DFT results

We ran r²SCAN+rVV10 on the ligand transfer F* + SiBr4 → Br* + SiFBr3, which hands Br to a top La atom (originally bonded to 9 F) on LaF3(0001) (1.33 nm² cell) and found that its d(Br–La) of the new bond in the product is 3.07 Å.